DFT results

Y2CrCoSi2C (space group Cm) by r²SCAN => Y 4d projected DOS at the Fermi level (states/eV per Y atom) 0.36, Cr 3d projected DOS at the Fermi level (states/eV per Cr atom) 0.74, Co 3d projected DOS at the Fermi level (states/eV per Co atom) 0.64, Si 3p projected DOS at the Fermi level (states/eV per Si atom) 0.20, C 2p projected DOS at the Fermi level (states/eV per C atom) 0.090